DFT results

Ni16Mg6Si7 (No. 225) | r²SCAN | formation enthalpy -0.53 eV/atom
ScPt5 (Cmmm) | r²SCAN | formation enthalpy -0.75 eV/atom
Zn5BeCl4 (I-4) | r²SCAN | formation enthalpy -0.53 eV/atom
Nb2Lu6C7 (No. 225) | r²SCAN | formation enthalpy -0.54 eV/atom
Sr8Cu4As7O31CF (No. 6) | r²SCAN+U | formation enthalpy -2.16 eV/atom
GdBaB3C3F (No. 64) | r²SCAN | formation enthalpy -1.08 eV/atom
ThGaY4S4 (No. 87) | PBEsol | formation enthalpy -1.80 eV/atom
InNi4Lu (No. 216) | r²SCAN | formation enthalpy -0.39 eV/atom
HgCuSiPS2 (No. 12) | HSE06 | formation enthalpy -0.30 eV/atom
aluminum phosphide (No. 136) | r²SCAN+rVV10 | formation enthalpy -0.65 eV/atom; vs experiment: AlP (F-43m): formation enthalpy -166.5 kJ/mol (single crystal, 298 K)
Al6Re3ScB2 (No. 191) | r²SCAN | formation enthalpy -0.19 eV/atom
GaHf6N3 (P21/m) | r²SCAN | formation enthalpy -1.26 eV/atom
Ga2LiTe4 (No. 166), nonmagnetic calculation | r²SCAN+rVV10 | formation enthalpy -0.45 eV/atom
molybdenum trioxide (No. 26) | r²SCAN | formation enthalpy -2.06 eV/atom; vs experiment: MoO3 (Pnma): formation enthalpy -180 kcal/mol
SnGe3 (I-42d) | HSE06 | formation enthalpy 0.03 eV/atom
PbVO4 (C2/c) | r²SCAN+U | formation enthalpy -1.90 eV/atom